At the r2SCAN meta-GGA level, BaN8OSi6 (Imm2) shows a bulk modulus K of 180 GPa.
According to r2SCAN meta-GGA, Mn2ZnAl (P4/mmm) has a shear modulus G of 61 GPa and a Young modulus of 151 GPa.
According to r2SCAN meta-GGA, Ni8O7 (R-3m) has a ρ of 6.93 g/cm3 and a cohesive energy of 4.81 eV/atom.
At the r2SCAN meta-GGA level, a Gd3NO5Zr(100) slab (Cmc21) shows a specific surface energy of 1.06 J/m².